Calculated properties

PtS2 in R-3m, As replacing S, in the growth environment that most promotes this defect | r2SCAN+rVV10 with HSE06 band edges | defect formation energy E^f for a mid-gap Fermi level 1.15 eV
PrOI in P4/nmm | r2SCAN+rVV10 (remark: 4f levels left out) | E_exfol 16.1 meV/Å² | E_exf 45 meV atom⁻¹ | ionisation energy of the monolayer 6.86 eV | monolayer electron affinity 2.64 eV
Ir3Mg2Sb in P-3m1 | DFT (r2SCAN) | Mg–Ir nearest-neighbor distance 2.67 Å | Ir–Sb nearest-neighbor distance 2.70 Å
Th2BiN2 in I4/mmm | DFT (r2SCAN) | calculated band-gap energy (incl. SOC) 0.00 eV
PdScY in Pnma, (101) surface, outermost layer YPd, subsurface Y | DFT (r2SCAN) | shift of the outer Pd atoms toward the vacuum, relative to the slab midplane -0.19 Å | shift of the outer Y atoms toward the vacuum, relative to the slab midplane 0.00 Å
W2AgO2F9 in P2/c | hybrid DFT (HSE06) | calculated band gap of the monolayer 4.79 eV
Ba2AsSe3Br in Pnma, N replacing Se, 8d (0.21, 0.0, 0.42), at the defect's most favourable chemical potentials | r2SCAN+rVV10 with HSE06 band edges | defect formation energy at the valence band maximum (q = +1) 3.31 eV | defect formation energy at the valence band maximum (q = 0) 3.43 eV | defect formation energy at the valence band maximum (q = -1) 4.37 eV
Ni0.767V0.233B in Cmcm, random solid solution | DFT (r2SCAN) | average V–B bond length 2.19 Å | average Ni–B bond length 2.17 Å
NbAs in I4_1md, neutral Nb vacancy defect, under niobium-rich conditions | DFT (r2SCAN) | unrelaxed formation energy E_f 3.85 eV | ΔM_net 0.0 μB
H3O5LiS in Pna2_1, hole self-trapping | DFT (r2SCAN) | trapping energy E_trap 1.46 eV | height of the level above the top of the valence band 3.36 eV | lattice deformation energy 1.90 eV
In4PdLa in Cmcm, (010) surface, outermost layer half a plane of In, subsurface In | DFT (r2SCAN) | shift of the outer In atoms toward the vacuum, relative to the slab midplane -0.23 Å
orpiment (As2S3), H interstitial defect, in the growth environment that most promotes this defect | r2SCAN+rVV10 with HSE06 band edges | defect formation energy at the valence band maximum (q = +1) -0.07 eV | defect formation energy at the valence band maximum (q = 0) 1.99 eV | defect formation energy at the valence band maximum (q = -1) 3.30 eV
Al3ScC3 in P6_3/mmc, H interstitial defect | hybrid DFT (HSE06) | (+/0) level relative to the valence band maximum 0.74 eV | donor ionization energy (+/0) 0.00 eV
α-quartz SiO2 in P3221, As on Si's site next to interstitial F | PBE0 | (+/0) level relative to the valence band maximum 0.61 eV
V3Si0.5Ga0.5 in Pm-3n, random solid solution | DFT (r2SCAN) | energy of mixing 5.7 meV atom⁻¹ | alloy interaction parameter 0.092 eV per shared site | total spin moment per atom 0.00 μB per atom | calculated density 6.32 g/cm^3 | excess volume relative to Vegard's law -0.9 %
monoclinic ZrO2 in P2_1/c, defect pair of F replacing O and N replacing O | hybrid DFT (HSE06) | pairing energy for EF at midgap (positive means attraction) 0.31 eV | pairing energy for EF at the CBM (positive means attraction) 0.19 eV | pairing energy for neutral defects (positive means attraction) 3.86 eV
InPd2 in Pnma, neutral In vacancy defect, under indium-rich conditions | DFT (r2SCAN) | formation energy E_f 2.62 eV
Al2Sr3P4 in C2/c, Al self-interstitial, in the growth environment that most promotes this defect | r2SCAN with HSE06 band edges | defect formation energy at the valence band maximum (q = +3) -0.98 eV | defect formation energy at the valence band maximum (q = +2) 0.24 eV | defect formation energy at the valence band maximum (q = +1) 1.59 eV | defect formation energy at the valence band maximum (q = 0) 3.12 eV | defect formation energy at the valence band maximum (q = -1) 5.04 eV
ZnCdTe2 in I-42d, N replacing Te, in the growth environment that most promotes this defect | r2SCAN+rVV10 with HSE06 band edges | defect formation energy E^f for a mid-gap Fermi level 2.21 eV
scheelite-type VYO4 in I4_1/a, (001) surface, outermost layer 2 O, subsurface YV, from the bulk band edges | hybrid DFT (HSE06) | CBM depth below vacuum 3.92 eV
MnHfSb2O8 in Cmmm, (130) surface, ending in half a plane of Sb over 2 O | r2SCAN+U | surface energy γ 0.96 J m⁻²
ZnMn7N2 in P4/mmm, (001) surface, outermost layer Mn2N, subsurface 2 Mn and, on the other side, outermost layer MnZn, subsurface Mn2N | DFT (r2SCAN) | γ_avg 1.34 J m⁻² | half the trace of the mean surface stress tensor (tensile positive) 1.5 N/m
ZnMgS2 in P-4m2, Zn-on-S antisite defect | hybrid DFT (HSE06) (remark: further charges may be stable) | acceptor ionization energy (0/−) 3.32 eV | (0/−) level's depth below the conduction band minimum 0.49 eV
Cs2RbInP2 in Ibam, Mg on In's site | r2SCAN+rVV10 with HSE06 band edges (remark: further charges may be stable) | unpaired-electron count n_unp at a net charge of 0 1 | unpaired-electron count n_unp at a net charge of -1 0.00